Computed values

a-InGaZnO<sub>4</sub> at a low density of 5.24 g/cm³, O atom (bonded to 3 In; 3.99 Å from the defect) at interstitial H (charge +1; as a hydroxyl; nearest metals In at 2.8 Å, Zn at 2.9 Å, In at 3.0 Å, Zn at 3.0 Å and In at 3.1 Å) | LAK on r2SCAN geometries (remark: such values missed their lab check; a learned potential made the glass; includes a lasting rearrangement of the glass) | ¹⁷O quadrupole coupling C_Q (eQV_zz/h): 3.84 MHz